First-principles data

Calculations on the barium titanium fluoride BaTiF6 [R-3m] with r2SCAN meta-GGA yield a magnetic moment per atom of 0.0 μB per atom.
With r2SCAN meta-GGA, we obtain for the cesium tin oxide Cs2Sn2O3 [R-3m] a magnetic moment per atom of 0.0 μB per atom.
With DFT-LDA, we obtain for the tungsten beryllium boride W2BeB [Amm2] an absorption length at 30.4 nm (TDDFT) of 17.2 nm, an absorption length at 58.4 nm (TDDFT) of 6.1 nm, a reflectivity at 30.4 nm (TDDFT) of 0.53 % and a reflectivity at 58.4 nm (TDDFT) of 44.7 %.
Calculations on the rubidium sodium niobium oxide RbNaNb2O6 [Pm] with r2SCAN meta-GGA yield a ρ_calc of 4.97 g/cm³ and a cohesive energy (E_coh) of 5.88 eV per atom.